DFT results

| Crystal | Symmetry | Case | Method | Remark | Result | experimental value |
|---|---|---|---|---|---|---|
| orthorhombic ScLaO3 | - | +1.2% uniaxial strain along [010] | GGA-PBEsol | - | static εr 32.2 | unstrained ScLaO3 (Pnma): static permittivity = 30 (298 K) |
| NiRh2ScB | #123 | +3% biaxial strain in the (110) plane | MACE-MPA-0 (machine-learned potential) | - | strain energy Es 18.37 meV per atom; half-trace of the in-plane stress tensor (compression negative) 7.222 GPa | - |
| GaIn3As2Sb2 | #8 | - | SG4 | - | formation energy per atom -0.08 eV per atom | - |
| InGa2AsBi2 | #119 | - | MS-B86bl | - | density of states N(E) averaged over approximately EF ± 0.2 eV 0.117 states/eV per atom | - |
| Cs3BrCl2 | #63 | - | GGA-PBEsol | - | electron effective mass m* 0.39 mₑ | - |
| Sn2HfS6 | #148 | at 1.5 GPa | optB88-vdW | without LO-TO splitting | ω_max(Γ) 325 cm-1 | - |
| Ca2ScTaO6 | R-3 | - | r²SCAN | - | theoretical bandgap 4.27 eV | - |
| ZrIn2F6 | #164 | -3.6% biaxial strain in the (0001) plane | r2SCAN+rVV10 | - | lattice parameter a 5.878 Å; lattice constant c 5.075 Å; density ρ 4.755 g/cm3; mean distance to the closest neighbouring atom 2.118 Å; shortest In–X distance (X in the first shell) 2.478 Å; longest In bond length in the first coordination shell 2.478 Å | - |
| Tl2MgSiSe4 | #121 | - | r²SCAN | - | electron effective mass m* 0.31 mₑ | - |
| Mn6AlGaN2 | Fm-3m | - | LDA | - | density of states N(E) averaged over approximately EF ± 0.2 eV 0.955 states/eV per atom; electron spin polarization in an energy window around EF -19.64 %; highest spin moment of any atom 1.180 Bohr magnetons | - |
| Nb2CN | Cmc21 | - | GGA-PBEsol | - | formation energy per atom -0.80 eV per atom | - |
| Mg3Ta2NbPt6 | Cmmm | - | SevenNet-l3i5 (machine-learned potential) | - | volume 16.7 Å^3/atom | - |
| VB | I41/amd | - | HSE | doubtful: it includes the strain energy of another functional's geometry | total energy with respect to the Cmcm structure 11.25 meV per atom | - |
| Be2PN3 | #36 | -0.75% uniaxial strain along [001] | r²SCAN | - | lowest zone-center optical phonon frequency (negative if imaginary) 333.3 cm-1; ε∞ (isotropic average) 4.338; static refractive index n(0) averaged over directions 2.083 | - |
| B2CSe | #122 | - | LDA | - | formation energy per atom 0.04 eV per atom | - |
| CuAg2 | #194 | on the lattice of Pt2Cu | GGA-PBEsol | - | density of states N(E) averaged over approximately EF ± 0.2 eV 0.263 states/eV per atom; orientationally averaged unscreened plasma frequency 8.929 eV; unscreened plasma energy in the basal plane 8.981 eV; bare c-axis plasma frequency ωp,c 8.824 eV; bulk resistivity × MFP, directional mean 7.907 10⁻¹⁶ Ω m²; (ρλ)_ab 7.726 10⁻¹⁶ Ω m² | - |
| Be2CdZnSe4 | P3m1 | - | MACE-MPA-0 (machine-learned potential) | - | volume 22.0 Å^3/atom | - |
| TiPtCu4 | F-43m | - | GGA-PBEsol | - | electrical resistivity at 300 K 26.5 micro-ohm cm | - |
| Zn3SeTe2 | #44 | - | PET-OMAD-S+D3(BJ) (machine-learned potential) | - | formation energy per atom -0.40 eV per atom | - |
| CsI2 | C2/m | - | PET-OMat-S (machine-learned potential) | - | volume 58.9 Å^3/atom | - |
| NaLiCdO2 | P3m1 | +1.5% biaxial strain in the (11-20) plane | LDA | doubtful | ε∞ (isotropic average) 4.689; static refractive index n(0) averaged over directions 2.165 | - |
| Ni8CrV | #83 | - | WC | - | density of states N(E) averaged over approximately EF ± 0.4 eV 1.348 states/eV per atom | - |
| MgCaSrSe3 | #15 | - | r²SCAN | - | mean Ca–neighbor distance (6 nearest neighbors) 2.973 Å; mean Sr–neighbor distance (6 nearest neighbors) 3.042 Å | - |
| Rh7Ti | #225 | - | BLYP | - | formation energy per atom -0.34 eV per atom | - |